Simulation summary

Crystal, Case, Method, Remark, Result
"rearranged form of amorphous HfO2 with F, then modified (O replaced by 2 F: 1.7 per nm²)", "recoil ejection of HfF from the surface, kick along the outward normal to the group HfF as a whole, which has 5 Hf-O and 2 Hf-F bonds to the surface and whose Hf lies 3.35 Å below the highest atom, 1.19 nm² cell at 0 K, one trajectory after a recoil of 18.64 eV, the departing fragment being the kicked atoms with any ligands that hung on them, less any that have broken away", r2SCAN molecular dynamics, "may be off, as the trajectory didn't conserve energy well; a learned potential made the glass", sphere-projected magnetic moment of the leaving fragment at 119.86 fs 0.00 Bohr magnetons; sphere-projected magnetic moment of the leaving fragment at 146.58 fs 0.00 Bohr magnetons; sphere-projected magnetic moment of the leaving fragment at 176.03 fs 0.00 Bohr magnetons; sphere-projected magnetic moment of the leaving fragment at 203.44 fs 0.00 Bohr magnetons; sphere-projected magnetic moment of the leaving fragment at 235.34 fs 0.00 Bohr magnetons; sphere-projected magnetic moment of the leaving fragment at 267.12 fs 0.00 Bohr magnetons
initially clean α-Al₂O₃(0001) after substitution of O by 2 Cl (2.9 nm⁻²), "recoil ejection of AlCl from the surface, kick along the outward normal to the group fragment of 1 Al and 1 Cl as a whole, which has 2 Al-O and 2 Al-Cl bonds to the surface and whose Al lies 1.64 Å below the highest atom, 1.37 nm² cell at 0 K, one trajectory after a recoil of 9.496 eV, the departing fragment being the kicked atoms with any ligands that hung on them, less any that have broken away", r2SCAN molecular dynamics, "may be off, as the trajectory didn't conserve energy well", sphere-projected magnetic moment of the leaving fragment at 104.2 fs 0.00 Bohr magnetons; sphere-projected magnetic moment of the leaving fragment at 127.23 fs 0.00 Bohr magnetons; sphere-projected magnetic moment of the leaving fragment at 149.17 fs 0.00 Bohr magnetons